Calculated properties

* the gas-phase dissociative electron attachment e⁻ + SiMe3(O2CH) → SiMe2(O2CH)⁻ (rearranged) + CH3: ωB97M-V//ωB97X-D3(BJ) (remark: not checked against measurements) thermochemical threshold energy at 0 K 2.49 eV
* the gas-phase dissociative electron attachment e⁻ + SnFI2 → SnI2⁻ + F: CCSD(T)//ωB97X-D3(BJ) (remark: not checked against measurements) thermochemical threshold energy at 0 K 1.25 eV
* appearance of Br⁺ from gaseous TaCl$_4$Br under electron impact (co-products: TaCl$_4$ + 2 e⁻): ωB97M-V//ωB97X-D3(BJ) (remark: not checked against measurements) thermochemical threshold energy at 0 K 14.45 eV
* gas-phase dissociative electron attachment e⁻ + GaH3(NCMe) → GaH3⁻ + MeCN, NCMe: acetonitrile: PBE0-D3(BJ)//ωB97X-D3(BJ) (remark: not checked against measurements) thermochemical threshold energy at 0 K 0.24 eV
* Ge(NH$_2$)⁺ + Cl + 2e⁻ channel in electron ionization of gaseous GeCl(NH$_2$): CCSD(T)//ωB97X-D3(BJ) (remark: not checked against measurements) thermochemical threshold energy at 0 K 10.99 eV
* gas-phase dissociative ionization e⁻ + SnH(OMe)2 → Sn(OMe)2⁺ (rearranged) + H + 2 e⁻: ωB97M-V//ωB97X-D3(BJ) (remark: not checked against measurements) thermochemical threshold energy at 0 K 9.26 eV
* EI fragmentation SnCl(NH$_2$)$_2$ + e⁻ → [NH$_2$]⁺ + SnCl(NH$_2$) + 2e⁻ (gas phase): CCSD(T)//ωB97X-D3(BJ) (remark: not checked against measurements) thermochemical threshold energy at 0 K 12.28 eV
* reaction HfF$_4$(AsH$_3$)(g) + e⁻ → HfF$_3$(AsH$_3$)⁺(g) + F⁻(g) + e⁻: PBE0-D3(BJ)//ωB97X-D3(BJ) (remark: not checked against measurements) thermochemical threshold energy at 0 K 9.68 eV